The etch step (*O)SiF3 + HCl(g) + H2O(g) → *OH + H2O(g) + SiClF3(g) (HCl breaking the last Si-O back bond, with H2O as the proton's relay; once the site has reacted with 1 HF) on SiO2(0001) (α-quartz, 9.7 geminal SiOH/nm²) (1.44 nm² supercell) was studied in HSE06-D3(BJ)//r²SCAN+rVV10 with a CCSD(T) cluster correction (remark: r2SCAN+rVV10 missed its lab check on barriers; a proton is already shared or passed in the adsorbed state), where its activation barrier relative to the adsorbed reactants equals 1.35 eV. The reaction CH3* + H* → CH4(g) (recombinative desorption) at neighbouring atoms of two dimers in one row (Si-CH3 and Ge-H) on otherwise clean silicon (001)-(2×1) surface (surface cell area 2.36 nm²) was studied in rev-vdW-DF2//r²SCAN+rVV10 (remark: r2SCAN+rVV10 missed its lab check on barriers), where its E_act equals 2.18 eV and its reverse activation energy from the adsorbed products equals 1.50 eV. The etch step *RuOF + *F → RuOF2(g) (the Ru is an adatom, and takes F from the terrace) on Ru(0001) with 1.0 F per nm² on its terrace (1.01 nm² cell) was studied in r²SCAN+rVV10 (remark: not checked against measurements), where its E_act equals 0.43 eV and its reverse activation energy from the adsorbed products equals 0.28 eV. Within rev-vdW-DF2//r²SCAN+rVV10, the reaction WF6 → WF5* + F* on clean Co(0001) (0.84 nm² surface unit cell) (remark: r2SCAN+rVV10 missed its lab check on barriers; a higher saddle may lie on the way) is found to have an activation energy from the adsorbed state of 0.03 eV and an energy of the transition state with respect to the separated reactants of -0.14 eV. Within HSE06-D3(BJ)//r²SCAN+rVV10, the reaction N-H* + Ta(NtBu)(NMe2)3 → N-Ta(NHtBu)(NMe2)3* (Ta(NtBu)(NMe2)3 = (tert-butylimido)tris(dimethylamido)tantalum) on a-Si3N4 with 4.3 NH2/nm² and 4.3 NH/nm² (1.16 nm² surface unit cell) (remark: r2SCAN+rVV10 missed its lab check on barriers; crowded by its periodic images; its edge-sharing tetrahedra may be unusually reactive; one patch of a glass that a learned potential made; the slab has a lower form) is found to have an activation energy from the adsorbed state of 0.75 eV. The reaction SiH2I2(g) → SiH2I* + I* (dissociative adsorption; the two halves go to neighbouring atoms of two dimers in one row) at whichever two nearby dimer atoms give the lowest path (bare Si and bare Si) on clean Si(001)-2×1 (2.36 nm² cell) was studied in r²SCAN+rVV10 (remark: this method missed its lab check on barriers; a lower path may exist; a state with two lone dangling bonds may have a lower, spin-polarized form), where its activation barrier relative to the adsorbed state equals 0.19 eV, its ETS − E(separated reactants) equals -0.60 eV, its reverse barrier equals 2.33 eV and its overall kinetic barrier (largest cumulative energy climb between any state and a later one) equals 0.19 eV. Within r²SCAN+rVV10, the etch step (*Ge)2GeF2 + HF(g) → (*Ge)GeF3 + *GeH (HF breaking the Ge-Ge back bond; once the site has reacted with 1 F2) on Ge(111) surface with each topmost Ge atom bonded to one F atom (1.25 nm² supercell) (remark: this method missed its lab check on barriers; an adsorbed atom starts beneath the surface; other bonds change too) is found to have an activation barrier relative to the adsorbed reactants of 1.35 eV, an energy of the transition state with respect to the infinitely separated reactants of 0.95 eV, a reverse barrier of 0.92 eV and an Ea,overall (largest value of later-state energy minus earlier-state energy) of 1.35 eV. The reaction BH3(g) → BH2* + H* (dissociative adsorption) at the two atoms of one dimer (bare Si and bare Si) on clean Si0.75Ge0.25(001)-(2×1) surface of a layer commensurate with the silicon lattice (−1.0% in-plane strain) (surface cell area 2.36 nm²) was studied in r²SCAN+rVV10 (remark: this method missed its lab check on barriers; one random arrangement of the alloy), where its activation barrier relative to the adsorbed state equals 0.09 eV, its ETS − E(separated reactants) equals -2.07 eV and its reverse barrier equals 0.03 eV. Within r²SCAN on r²SCAN+rVV10 geometries, the reaction In-O + H2O → In-OH + H-O of one molecule with one In-O bond in In2O3 with an amorphous structure (local geometry of one site picked for low-energy transition and final states: 2.07 Å bond from the attacked In (5 O ligands) to the leaving O (bound to 3 In, angles to the bond 90° and 143°)) (remark: barely checked against measurements; a learned potential made the glass; other bonds change too; probably about 0.2 eV too low, to judge by coupled cluster on molecules; the search is unsure in glasses with a metal; includes the molecule's move from another atom, where it may react more easily; the attacked bond doesn't fully break; a higher saddle may lie on the way) is found to have a ΔE‡ relative to the molecule's lowest minimum beside the bond of 0.10 eV. The ligand transfer F* + SiCl4 → Cl* + SiFCl3, which hands Cl to a top Sn atom (originally bonded to 6 F) on SnF4(001) (1.65 nm² cell) was studied in ωB97M-V//r²SCAN+rVV10 (remark: r2SCAN+rVV10 missed its lab check on barriers), where its activation barrier relative to the adsorbed state equals 1.05 eV, its ETS − E_separated reactants equals 0.70 eV, its reverse activation energy from the adsorbed products equals 2.00 eV and its highest overall barrier between any state and a later state, with the desorption step counted equals 1.05 eV. Within r²SCAN+rVV10, the reaction Sn (second layer) + Si (top layer) → Sn (top layer) + Si (second layer) (direct exchange between the top two layers; the two bonded atoms swap places directly, with no adatom or vacancy to help) on Cl-covered Si(001)-2×1 (2.36 nm² cell) (remark: not checked against measurements) is found to have an E_act of 2.91 eV and a reverse barrier of 2.91 eV. Within rev-vdW-DF2//r²SCAN+rVV10, the etch step CHF3(g) → CHF2 (on 1 Cu) + F (on 3 Cu) (CHF3 breaking its C-F bond) on clean Cu(100) (surface unit cell of 1.01 nm²) (remark: not checked against measurements) is found to have an activation barrier relative to the adsorbed state of 1.55 eV, an ETS − E_separated reactants of 1.42 eV, a reverse barrier of 1.26 eV and an overall barrier height, max(Ej − Ei) for state j after state i of 1.55 eV. The reaction Te (adatom) + Si (top layer) → Te (top layer) + Si (adatom) (an adatom's exchange into the top layer) on clean Si(001)-(2×1) under +3.0% biaxial strain (surface cell area 2.51 nm²) was studied in r²SCAN+rVV10 (remark: not checked against measurements; a bare dimer is flat rather than buckled in some state; its electronic state is in doubt; on this stretched face a flat dimer may be lower), where its energy barrier measured from the start of the path equals 1.90 eV, its reverse barrier equals 1.32 eV and its overall kinetic barrier (largest cumulative energy climb between any state and a later one) equals 1.90 eV. Within HSE06-D3(BJ)//r²SCAN+rVV10, the reaction C6H11O* + H2O → C6H12O + OH* at a full inhibitor layer of 3-hexyne (bound by hexyne + H* → C6H11*; 2.5 per nm²) on amorphous HfO2 surface with an OH density of 6.7 nm⁻² (1.19 nm² surface unit cell) (remark: r2SCAN+rVV10 missed its lab check on layers' densities and losses; one patch of a glass that a learned potential made) is found to have an activation energy from the adsorbed state of 0.91 eV, an energy of the transition state with respect to the separated reactants of 0.02 eV, a ΔEr for forming the adsorbed products from the non-interacting reactants of -0.04 eV, a net reaction energy with reactants and products at infinite separation of 0.60 eV and an energy cost of desorbing the volatile by-product of 0.65 eV. Within r²SCAN+rVV10, the etch step *MoO2 + *Cl → MoO2Cl(g) (the Mo is an adatom, and takes Cl from the terrace) on Mo(110) with a terrace Cl density of 3.6 per nm² (surface unit cell of 1.12 nm²) (remark: not checked against measurements; a higher saddle may lie on the way) is found to have an E_act of 0.60 eV and a reverse activation energy from the adsorbed products of 0.16 eV. Within ωB97M-V//r²SCAN+rVV10, the reaction SiMe2(tBu)(NMe2) → SiMe2(tBu)* + NMe2* (SiMe2(tBu)(NMe2) = (tert-butyl)(dimethylamino)dimethylsilane) on amorphous Al2O3 with 7.2 OH per nm² (1.11 nm² cell) (remark: r2SCAN+rVV10 missed its lab check on barriers; a lower path may exist; one patch of a glass that a learned potential made; other bonds change too; the slab has a lower form) is found to have an activation energy from the adsorbed state of 2.01 eV and an energy of the transition state with respect to the separated reactants of 0.91 eV.